Calculated properties

Crystal	Symmetry	System	Theory	Remark	Result
Ag2CuIn2	P-3m1	-	MACE-MPA-0 (machine-learned potential)	-	C44 16.68 GPa; Poisson's ratio (Voigt–Reuss–Hill average) 0.408; longitudinal sound velocity vl (polycrystalline) 3.096 km s⁻¹; vt (polycrystal) 1.222 km s⁻¹; elastic Debye temperature θD 150.4 K
GaO3Y	Pm-3m	-	mBEEF	-	average electron effective mass 0.54 m_0
Al3Co2Ni3	P4/mmm	-	HSE	-	density of states within about 0.2 eV of the Fermi energy 0.397 states/eV per atom
CuF2KPb2S2	P-4m2	-	SevenNet-0 (machine-learned potential)	-	lowest q = 0 optical phonon frequency ν_opt (minus sign if imaginary) -168.0 1/cm
Cl4H2Sn2	P21/c	at 2 gigapascals	rVV10	-	theoretical VBM–CBM gap 2.6 eV
AuMo2	I4/mmm	at 10 gigapascals	mBEEF	-	V/N 15 A^3/atom
NaS2Tl3	P-4m2	-	r²SCAN	-	theoretical VBM–CBM gap 0.0 eV
HfMoNb	P3m1	-	HSE	-	density of states within about 0.2 eV of the Fermi energy 0.652 states/eV per atom; avg. Fermi velocity vF 5.252 10⁵ m/s
hexagonal NiO3Sr	P63/mmc	+3% axial strain in the [1-100] direction	LDA	-	theoretical minimum vertical band gap 1.283 eV
C3W4	R-3m	-	r²SCAN	-	V/N 11 A^3/atom
Ag3NiPt4	P3m1	-	MS-B86bl	doubtful: it includes the strain energy of another functional's geometry	E_form 0.1 eV atom⁻¹
ScBiS3	P-1	P-1 order with 58% unlike pairs	r²SCAN	-	E_form -1.3 eV atom⁻¹
ordered Cd0.8Mg0.2O	I4/m	-	HSE	-	theoretical minimum vertical band gap 2.546 eV
ordered NaBa0.5Sr0.5BO3	Cm	-	M06	-	theoretical VBM–CBM gap 6.2 eV
FeGa5Y3	P-62m	-	LDA	-	density of states within about 0.2 eV of the Fermi energy 0.671 states/eV per atom; maximum atom-resolved spin moment 0.000 Bohr magnetons
In2B2PAs3	Cm	+1.5% biaxial strain in the (010) plane	r²SCAN	doubtful: the gap is so narrow that the bands may be crossed or inverted	theoretical VBM–CBM gap 0.0 eV
ClSbSe	P63mc	-	r2SCAN+D4	-	V/N 28 A^3/atom
Ni8B3C	P422	+1.2% biaxial strain in the (110) plane	GGA-PBEsol	-	density of states within about 0.4 eV of the Fermi energy 0.629 states/eV per atom; strain energy per atom 3.391 meV atom⁻¹; half-trace of the in-plane stress tensor (compression negative) 5.309 GPa
ordered ZnSn0.5Ge0.5N2	Pmn21	-	DD-r2SCANH	-	theoretical VBM–CBM gap 2.1 eV
ordered Cs0.5K0.5NbO3	Amm2	-	SevenNet-l3i5 (machine-learned potential)	-	V/N 15 A^3/atom
FH4InNa2O4	P4/nmm	-	HSE	-	E_form -1.5 eV atom⁻¹
CdGeMn	P4/nmm	-	r²SCAN	-	mass per unit volume 7.238 g/cm^3; average nearest-neighbor distance ⟨dNN⟩ 2.638 Å; a 4.154 Å; lattice constant c 6.380 Å; mean bond length between the Ge site and its 9 nearest neighbours 2.785 Å
PtTa	Pm-3m	-	r²SCAN	-	mass per unit volume 18.53 g/cm^3; average nearest-neighbor distance ⟨dNN⟩ 2.797 Å; a 3.230 Å; mean bond length between the Ta site and its 8 nearest neighbours 2.797 Å
Al4Pt2V	R-3m	+2% axial strain in the [1-100] direction	GGA-PBEsol	not the ground state	V/N 15 A^3/atom
delafossite AgInO2	-	-	GLLB-SC	-	harmonic mean of the directional hole effective masses 1.438 m_0
K2MgCoH6	P-3m1	-	LDA (VWN)	-	density of states within about 0.2 eV of the Fermi energy 0.295 states/eV per atom
Ti5Fe	C2/m	-	SevenNet-l3i5 (machine-learned potential)	-	isotropic shear modulus μ (Hill approximation) 20.94 GPa; aggregate Young's modulus Y (VRH) 59.30 GPa; Poisson's ratio (Voigt–Reuss–Hill average) 0.416; longitudinal sound velocity vl (polycrystalline) 5.311 km s⁻¹; vt (polycrystal) 2.011 km s⁻¹; elastic Debye temperature θD 270.8 K
FePt3	R-3m	-	EAM (force field)	-	C44 58.57 GPa; Poisson's ratio (Voigt–Reuss–Hill average) 0.376; longitudinal sound velocity vl (polycrystalline) 4.177 km s⁻¹; vt (polycrystal) 1.863 km s⁻¹; elastic Debye temperature θD 260.2 K
CuNaSe	Cmme	+2% (001) biaxial strain, out-of-plane dimension fixed	r²SCAN	doubtful: it relaxed to a cell whose proportions differ from the given one's by over 8%	median photon energy of the optical transitions 5.249 eV; strain energy per atom 3.654 meV atom⁻¹; half-trace of the in-plane stress tensor (compression negative) 1.152 GPa
BrCs	Pm-3m	in the unit cell of TlBr	HSE	-	average electron effective mass 0.46 m_0
Nb4O5	P42/nmc	biaxially strained by +2.4% in the (100) plane	GGA-PBEsol	doubtful: two programs disagree under PBEsol	strain energy per atom 15.94 meV atom⁻¹
InPS2Se2	P1	-	r²SCAN	-	V/N 27 A^3/atom